Calculated properties

crystal  symmetry  functional  result
HfSe2  R-3m  HSE06+D3  elastic constant C$_{33}$ 21.26 GPa; elastic constant C$_{44}$ 1.87 GPa; Poisson's ratio from the Hill-averaged bulk and shear moduli 0.266
Ru2PtNiAl4  P4mm  DFT-PBEsol  elastic constant C$_{33}$ 350.4 GPa; elastic constant C$_{44}$ 107.2 GPa; Poisson's ratio from the Hill-averaged bulk and shear moduli 0.290; isotropic aggregate V$_{P}$ 6.097 km/s; speed of sound (shear waves, polycrystal) 3.318 km/s; θ$_{D}$^el 467.4 K
Sc$_{3}$Cu$_{2}$Cd  No. 123  hybrid DFT (HSE06)  elastic constant C$_{33}$ 104.9 GPa; elastic constant C$_{44}$ 58.05 GPa; Poisson's ratio from the Hill-averaged bulk and shear moduli 0.285; isotropic aggregate V$_{P}$ 4.978 km/s; speed of sound (shear waves, polycrystal) 2.731 km/s; θ$_{D}$^el 340.0 K
Mn$_{5}$Pt  No. 189  DFT (r2SCAN)  elastic constant C$_{33}$ 573.3 GPa; elastic constant C$_{44}$ 148.4 GPa; Poisson's ratio from the Hill-averaged bulk and shear moduli 0.312; isotropic aggregate V$_{P}$ 6.462 km/s; speed of sound (shear waves, polycrystal) 3.377 km/s; θ$_{D}$^el 502.6 K